Task: estimate the TASK result for near-interface oxygen vacancy in a-La2O3/a-HfO2 (0.5 Å deep in a-HfO2, measured from interface 1) (remark: one site in one model; the same calculation in HSE06 missed its lab check).
Answer: (+1/0) charge transition level above the VBM of amorphous La2O3 3.21 eV and (0/-1) charge transition level above the VBM of amorphous La2O3 3.58 eV

Task: estimate the HISS result for interstitial H near the a-La2O3/a-SiO2 interface (a-La2O3 side, 1.6 Å from interface 2, nearest neighbors 1 La and 1 O (q = +1), 3 La (q = -1)) (remark: one site in one model; a metastable level in HSE06; the H stays a proton, with its electrons on the stack's own atoms; the same calculation in HSE06 missed its lab check).
Answer: (+1/0) charge transition level above the VBM of amorphous La2O3 4.70 eV and (0/-1) charge transition level above the VBM of amorphous La2O3 2.74 eV